Simulation summary

r2SCAN run on Zr6Al2GaN3 (C2/m) finished: electronic DOS in a window of about ±0.4 eV centered on the Fermi energy = 0.353 states/eV per atom, highest Γ-point phonon frequency of the simulation cell = 512.6 cm^-1, ΔE_mix vs. R-3m Zr2GaN and R-3m Zr2AlN = 4.231 meV atom⁻¹
HSE06 run on Cr2LaSiGeC (No. 99) finished: electronic DOS in a window of about ±0.4 eV centered on the Fermi energy = 0.320 states/eV per atom, spin polarisation in the vicinity of the Fermi level = 28.08 %, highest spin moment of any atom = 2.304 μB
HSE06 run on Sn3InO (Pm-3m) finished: electronic DOS in a window of about ±0.4 eV centered on the Fermi energy = 0.321 states/eV per atom
TM run on Al4Ga2N3As3 (No. 8), +0.8% strain applied along the [100] axis finished: electronic DOS in a window of about ±0.4 eV centered on the Fermi energy = 0.071 states/eV per atom
r2SCAN+rVV10 run on LaGe5 (No. 71) finished: electronic DOS in a window of about ±0.4 eV centered on the Fermi energy = 0.386 states/eV per atom
r2SCAN run on OsRe (No. 51) finished: electronic DOS in a window of about ±0.4 eV centered on the Fermi energy = 0.638 states/eV per atom, Hill-averaged shear modulus GH = 247.7 GPa, modulus of elasticity (Hill average) = 621.0 GPa, highest Γ-point phonon frequency of the simulation cell = 199.9 cm^-1, ΔE_mix vs. P63/mmc Re and P63/mmc Os = -103.0 meV atom⁻¹, Poisson's ratio from the Hill-averaged bulk and shear moduli = 0.253
SCAN+rVV10 run on Ti2CN (No. 164) finished: electronic DOS in a window of about ±0.4 eV centered on the Fermi energy = 0.271 states/eV per atom
LDA run on ordered Zr0.5Ti0.5V2Mo3 (No. 12) finished: electronic DOS in a window of about ±0.4 eV centered on the Fermi energy = 1.081 states/eV per atom